Computed values

formula	case	functional	remark	result
Pca2₁ HfO₂ with Sr on 6.25% and Nb on 12.5% of the cation sites	no applied stress, one quasirandom Hf₂₆Nb₄Sr₂O₆₄ supercell, single-domain homogeneous reversal, Pbcm-mediated, O crossing from one side of the cation planes to the other	DFT-LDA	not checked against measurements	activation barrier for ferroelectric switching 144.2 meV per formula unit; E_reversed − E_initial (dopants fixed in place) -0.8 meV per formula unit; Ps = ΔP/2 along the c axis 71.3 μC/cm2
Pca2₁ HfO₂ with 6.25% Er on cation sites, compensated by vacancies on 1.56% of O sites	(111) film, 0% biaxial strain, Hf₃₀Er₂O₆₃ SQS cell, homogeneous polarization switching via Pbcm with O crossing the cation planes	DFT-LDA	not checked against measurements	activation barrier for ferroelectric switching 164.9 meV per formula unit; E_reversed − E_initial (dopants fixed in place) 2.6 meV per formula unit; Ps = ΔP/2 along the c axis 66.9 μC/cm2
polar orthorhombic (Pca21) ZrO2 with Ca on 3.12% of the cation sites and W on 3.12% of the cation sites	stress-free, one quasi-random Zr30CaWO64 cell, lowest unconstrained path found for polarization reversal in 32 formula units	r2SCAN meta-GGA	not checked against measurements	activation barrier for ferroelectric switching 16.6 meV per formula unit
polar orthorhombic (Pca21) ZrO2 with Tm on 6.25% of the cation sites and compensating vacancies on 1.56% of the O sites	stress-free, one quasi-random Zr30Tm2O63 cell, uniform polarization reversal through the tetragonal structure	r2SCAN+rVV10	not checked against measurements	activation barrier for ferroelectric switching 30.0 meV per formula unit; E_reversed − E_initial (dopants fixed in place) 11.1 meV per formula unit; Ps = ΔP/2 along the c axis 48.5 μC/cm2